holmium-doped HfO2 in the polar Pca2_1 phase, Ho on 12.5% of cation sites with compensating V_O on 3.12% of O sites, stress-free, one quasi-random Hf28Ho4O62 cell, uniform polarization reversal through the tetragonal structure / LDA (remark: the same calculation in r2SCAN+rVV10 missed its lab check; real films switch at far lower fields) / intrinsic coercive field from the path's steepest slope (forward): 7.9 MV/cm / intrinsic coercive field from the path's steepest slope (backward): 5.4 MV/cm
Mo monomer on Al(111) with a quarter of the first-layer atoms replaced by Zr / transition-state theory on RPBE with r2SCAN+rVV10's prefactor (remark: not checked against measurements; a lower route may have been missed; the adatom is metastable, as it's lower once it enters or rearranges the surface; functionals disagree on its spin; the added element's arrangement is assumed) / rate per path of hopping in the easiest direction (25 °C): 4.9e+09 s⁻¹ / rate per path of hopping in the easiest direction (100 °C): 1.7e+10 s⁻¹ / rate per path of hopping in the easiest direction (250 °C): 7.4e+10 s⁻¹
cubic TiC in Fm-3m, Sc impurity, rich limits set by the pure elements or spontaneous vacancies, ignoring other compounds / optB86b-vdW on r2SCAN geometries (remark: the same calculation in r2SCAN missed its lab check; this route is in doubt) / equilibrium activation energy of diffusion by Ti vacancies, from its most stable site (Ti-rich): 10.80 eV / equilibrium activation energy of diffusion by Ti vacancies, from its most stable site (C-rich): 9.94 eV
N DB with three Ga back bonds near the Si3N4/GaN interfaces on the polar faces, 0.8 Å into the GaN from interface 2, the N face, (000-1), of GaN against Si3N4, total charge 0, reaction: N• + H2 → N-H + H / LC-ωPBE (remark: one path at one site in one model; not checked against measurements) / reaction energy from separated reactants to separated products: -0.42 eV
amorphous oxide with a metal composition of In:Ga:Zn = 1:4:1, O atom (bonded to 1 In, 1 Ga and 2 Zn; 2.81 Å from the defect) at interstitial H (charge -1; as H on metal; nearest metals In at 1.9 Å, Ga at 1.9 Å, Zn at 2.6 Å, Ga at 2.8 Å and Zn at 3.1 Å) / HSE06 on r2SCAN geometries (remark: such values missed their lab check; a learned potential made the glass; usually not the lowest form at this charge; includes a lasting rearrangement of the glass; the sign means little, as η is near 1) / quadrupole coupling C_Q of ¹⁷O: 2.02 MHz
orthorhombic NiSi in Pnma, Nb impurity, rich limits set by the pure elements or spontaneous vacancies, ignoring other compounds / optB86b-vdW on r2SCAN geometries (remark: not checked against measurements; this route is in doubt) / equilibrium activation energy of diffusion as an interstitial, from its most stable site (Ni-rich): 3.96 eV / equilibrium activation energy of diffusion as an interstitial, from its most stable site (Si-rich): 3.96 eV
AlAs in F-43m, recoiling Al atom, bonded to 4 As, 144-atom cell at 0 K, kicked along [1 1 0.17], 28° from pointing at a bonded neighbour, on a line that passes 0.5 Å from the Al atom 4.0 Å ahead, one trajectory after a recoil of 17.2 eV / r2SCAN molecular dynamics / potential energy over the perfect crystal's (at 404.48 fs): 9.87 eV
intermediate in the gas-phase ligand-exchange reaction Nb(CH3)Cl4 + Al(CH3)3 → Nb(CH3)2Cl3 + Al(CH3)2Cl, singlet, with both the old and the new bonds / PBE0-D3(BJ)//ωB97X-D3(BJ) (remark: not checked against measurements) / enthalpy at 298 K relative to the separated reactants: -51.3 kJ/mol
cubic ZnSe, F_Se defect, charge +1, F relaxed off the site, no free-carrier scattering, 1e20 defects/cm³ / HSE06 (partly with r2SCAN force constants) + T-matrix and Boltzmann transport (remark: the same calculation in r2SCAN missed its lab check on dopants that give free carriers; the defect's scattering is probably a little low) / lattice thermal conductivity at 300 K (free paths limited by boundaries to 20 nm): 3.01 W/(m K) / lattice thermal conductivity at 300 K (free paths limited by boundaries to 100 nm): 4.76 W/(m K) / lattice thermal conductivity at 300 K (free paths limited by boundaries to 1000 nm): 6.77 W/(m K)
amorphous oxide with a metal composition of In:Ga:Zn = 2:1:1, Zn atom (bonded to 4 O; 3.92 Å from the defect) at interstitial H (charge -1; as H on metal; nearest metals In at 1.8 Å, Ga at 1.9 Å, Ga at 2.7 Å, Ga at 3.2 Å and In at 3.2 Å) / r2SCAN (remark: not checked against measurements; a learned potential made the glass; the structure isn't a minimum in HSE06; usually not the lowest form at this charge; includes a lasting rearrangement of the glass; without the cell's charged background, about 0.2 eV higher per unit of positive charge; with the core hole its sign may differ) / initial-state Zn 1s binding-energy shift (relative to its element's mean in the defect-free film): -0.09 eV / initial-state Zn 1s binding-energy shift (relative to the same atom without the defect): -0.26 eV
cubic ordered In0.25Al0.75P in P-43m, Y_Al defect, an ordered alloy, in the growth that favours it most, with chemical potentials relative to the elements of -3 eV for Y and -0.74 eV for Al / r2SCAN with HSE06 band edges (remark: the defect may not keep this charge in a larger cell; not checked against measurements) / formation energy with Fermi level at valence band top (charge +1): 2.37 eV / formation energy with Fermi level at valence band top (charge -1): 4.72 eV / formation energy with Fermi level at valence band top (charge -2): 7.76 eV
gaseous CoCp(PMe3), name: (cyclopentadienyl)(trimethylphosphine)cobalt / G0W0@ωB97X-D3(BJ)//ωB97X-D3(BJ) (remark: not checked against measurements) / binding energy of occupied level 19 (counted from the highest, with levels of like energy grouped): 14.0 eV / binding energy of occupied level 20 (counted from the highest, with levels of like energy grouped): 14.4 eV / binding energy of occupied level 21 (counted from the highest, with levels of like energy grouped): 15.1 eV / binding energy of occupied level 22 (counted from the highest, with levels of like energy grouped): 15.5 eV / binding energy of occupied level 23 (counted from the highest, with levels of like energy grouped): 16.7 eV / binding energy of occupied level 24 (counted from the highest, with levels of like energy grouped): 17.2 eV
InAs (F-43m) with Ga replacing 3.12% of the In atoms (5.6×10²⁰ cm⁻³), periodic array of neutral dopants, at the undoped r2SCAN+rVV10 lattice, no spin-orbit coupling / HSE06 on r2SCAN geometries (remark: not checked against measurements) / band velocity relative to the undoped band's (corrected for the array's band folding, conduction band, at the level that one electron per dopant would reach): 1 / spectral weight kept by the unfolded band (conduction band, at the level that one electron per dopant would reach): 98 % / share of the band on Ga (conduction band, at the level that one electron per dopant would reach): 2.1 % / share of the band on the replaced atom before doping (conduction band, at the level that one electron per dopant would reach): 1.9 %
gaseous TeOCl2, name: dichlorooxotellurium / binary-encounter-Bethe (BEB) theory on G0W0 levels//ωB97X-D3(BJ) (remark: not checked against measurements) / electron energy at the peak of the ionization cross section: 72 eV
cubic (zinc-blende) ZnS(110) with a 1:1 H2S:top-layer Zn ratio, one third of the H2S split to SH + H, Cl atom (in Cl4Hf; bonded to Hf, and to Zn of the surface) of reacted HfCl4 (turned into Cl4H2HfS (with H2S from the slab, on S and Zn)), coverage 0.82 per nm² / PBEsol ΔSCF on r2SCAN+rVV10 geometries (remark: not checked against measurements; the surface is metastable, as it has a lower form; other products may be lower) / core-level Cl 2p3/2 binding-energy shift (relative to Cl bonded to Hf in gaseous HfCl4): -2.56 eV
3C-SiC, Cu_Si defect, 3C polytype, charge -1, spin 1, about C3v symmetry, nucleus: C with 4 Si at 1.88 to 1.90 Å, 4.77 Å from the atom with the most spin, mean of 6 alike / HSE06 / isotropic ¹³C hyperfine coupling a: 6.56 MHz / axial ¹³C hyperfine coupling b (A∥ = a + 2b): 1.63 MHz / net spin on the atom (in its Voronoi cell): 0.029 electrons / net s spin on the atom (in its PAW sphere): 0.002 electrons / net p spin on the atom (in its PAW sphere): 0.017 electrons
bare Ag(111), ordered monolayer of the phosphonic acid C8H19O3P (R-PO(OH)2 → RPO3* + H2, R = octyl) / optB88-vdW on rev-vdW-DF2 geometries (remark: this kind of calculation missed its lab check) / packing density with the lowest energy per molecule (out of 3.47, 3.97 and 4.63): 3.47 molecules/nm²
HfAl2O5 (amorphous), reaction Al-O + H2 → Al-H + H-O of one molecule with one Al-O bond, mean over 3 typical bonds / r2SCAN on r2SCAN+rVV10 geometries (remark: barely checked against measurements; a learned potential made the glass; probably about 0.2 eV too low, to judge by coupled cluster on molecules; the search is unsure in glasses with a metal; many such bonds gave no path; at some sites the attacked bond doesn't fully break) / transition-state energy (relative to the free gas and the empty glass): 2.73 eV
As2Se3 (amorphous), reaction Se-Se + HCl → Se-Cl + H-Se of one molecule with one Se-Se bond, at one 2.35 Å bond picked for a low transition state and for a low product, with the attacked Se bonded to 1 Se and 1 As, and the leaving Se to 1 Se and 1 As at an angle of 92° to the bond / transition-state theory on r2SCAN+rVV10 (remark: not checked against measurements; a learned potential made the glass; may be several orders of magnitude too high; the highest of 2 saddles; no tunnelling or back reaction) / log10 of the rate constant in s⁻¹ (once the molecule is beside the bond, 25 °C): 3.1 / log10 of the rate per bond in s⁻¹ (in equilibrium with the gas at 1 bar, 25 °C): -6.4
Si vacancy with added 3 H near the interface of SiO2 on the polar faces of 4H-SiC, 0.7 Å into the 4H-SiC from interface 1, the Si face, (0001), of 4H-SiC against SiO2 / HSE06 (remark: one site in one model; the passivant doesn't stay bonded at the defect; the defect moves or rebonds away from this site; its rebonding leaves an atom further out short of a bond; its depth differs with its charge) / net spin moment (charge state +4): 1 μB / largest Hirshfeld spin of one atom, on C (charge state +4): 0.55 μB
cubic W in Pm-3n, B_i defect, most stable site, B next to 7 W / r2SCAN (remark: rough, from a coarse k-mesh) / relaxation volume: 8.4 Å³
cubic PtAl2 in Fm-3m, fluorite-type structure, in biaxial tension in (100), equal strains in the plane, free along its normal / r2SCAN (remark: past the first instability in r2SCAN) / distance between the Al-Al neighbours that the load stretches most (at 24% biaxial strain): 3.657 Å / distance between the Al-Al neighbours that the load stretches most (at 26% biaxial strain): 3.716 Å / distance between the Al-Al neighbours that the load stretches most (at 28% biaxial strain): 3.775 Å / distance between the Al-Al neighbours that the load stretches most (at 30% biaxial strain): 3.834 Å
SiH2Cl2(a) → SiH2Cl(a) + Cl(a) on Si-terminated Mo3Si(110) predosed to a coverage of 5.9 I atoms/nm², 1.35 nm² cell / harmonic transition-state theory on RPBE//rev-vdW-DF2 (remark: an adsorbed state may be short-lived; the saddle has no imaginary mode on a rigid slab; the layer rearranges into a higher form than its reference, and a lower one may exist; DFT didn't follow the whole path; the reactant is unbound in this method, so this means little) / log10 of the forward rate constant in s⁻¹ (200 °C): -20.4 / log10 of the forward rate constant in s⁻¹ (300 °C): -14.9 / log10 of the forward rate constant in s⁻¹ (400 °C): -11.0
YAG (Y3Al5O12) in Ia-3d, interstitial Ni / HSE06 / distance from the Ni atom to its nearest neighbour, O (charge +3): 1.73 Å / distance from the Ni atom to its nearest neighbour, O (charge +2): 1.86 Å / distance from the Ni atom to its nearest neighbour, O (charge +1): 1.86 Å / distance from the Ni atom to its nearest neighbour, O (charge 0): 1.78 Å
α-Al2O3, Y_Al–Y_Al center, charge +1, spin 1/2, about C1 symmetry, nucleus: Y with 8 O at 2.07 to 3.00 Å, part of the defect, 4.12 Å from the atom with the most spin / DD-PBE0 on HSE06 geometries / net spin on the atom (in its Voronoi cell): 0.009 electrons
OH-terminated α-cristobalite SiO2(101) with 4.9 single Si-OH groups per nm², band of the antisymmetric Si-O stretch of O bonded to two Si and Y (one mode per cell) at the reacting site before the step Y-O-H* + HfCl4 → Y-O-HfCl3* + HCl (earlier: YCp3 binds at O-H and loses Cp as CpH, then H2O replaces the grafted group's Cp with OH, releasing CpH (twice)), 1.6 nm² cell / rev-vdW-DF2 (remark: not checked against measurements; one OH had gained or lost an atom beforehand, which the equation doesn't show) / infrared intensity (per cell, field normal to the surface): 29 km/mol
amorphous In-Ga-O with In:Ga = 2:1, In atom (bonded to 5 O at 2.08 to 2.22 Å), defect-free, quenched sample 7 / r2SCAN (remark: such values missed their lab check, which had only other elements; a learned potential made the glass) / quadrupole coupling C_Q of ¹¹⁵In: 81 MHz / field-gradient asymmetry η: 0.33
single Fe atom adsorbed on a suspended h-BN monolayer / r2SCAN+rVV10 + SOC (remark: such values missed their lab check) / transition level above valence band (+1/0): 0.99 eV / transition level relative to the vacuum level (+1/0): -5.05 eV / transition level above valence band (0/-1): 4.44 eV / transition level relative to the vacuum level (0/-1): -1.60 eV
hexagonal GaN in P63mc, Zn substituting for Ga at an a-type threading edge dislocation (TED), Burgers vector 1/3⟨11-20⟩, line along [0001], glide plane (1-100), core structure: 5/7 ring, one defect per 10.4 Å of line / dielectric-dependent r2SCAN hybrid on r2SCAN geometries (remark: the same calculation in r2SCAN missed its lab check in Si) / binding energy to the dislocation (positive if they attract, Fermi level 51% of the way up the gap, charge +1 at the core and -1 in the bulk): 1.22 eV
adsorbed SiFCH3 splitting into adsorbed CH3 and SiF on tetragonal MoSi2(110) with Mo/Si termination / rev-vdW-DF2 / C-Si distance in the transition state (breaking bond): 2.49 Å / magnitude of the transition state's imaginary frequency (rigid slab): 189 cm-1 / net Bader charge on the adsorbate in the transition state: -0.61 e / zero-point correction to the forward barrier: -0.02 eV
[Te(HO2)(OH)3](aq), seesaw, singlet, ligand bound by 1 O, protonated at O; ligand, in any protonation state: peroxide / ωB97M-V/SMD//B3LYP-D4 with no outer waters / Wiberg bond order from Te to the ligand's O: 0.49 / lowest Wiberg bond order from Te to hydroxide: 0.62 / highest Wiberg bond order from Te to hydroxide: 0.73
bare monoclinic ZrO2(001), ordered monolayer of the sulfonic acid C4H10O3S (R-SO3H → RSO3* + H*, R = butyl, H* on a surface anion) / r2SCAN+rVV10 on rev-vdW-DF2 geometries (remark: this kind of calculation missed its lab check; at one density or more, includes a rearrangement of the surface) / packing density with the lowest energy per molecule (out of 2.48 and 3.73): 2.48 molecules/nm²